DFT results

HISS run on In2CrMnO6 (P1), neutral vacant oxygen site (site 1 of 6), 30-atom cell finished: theoretical maximum gap around the Fermi energy = 1.348 eV, theoretical energy gap between occupied and unoccupied states = 1.348 eV, total spin magnetic moment of the cell = 21 μ_B, maximum site-projected spin moment = 4.118 μ_B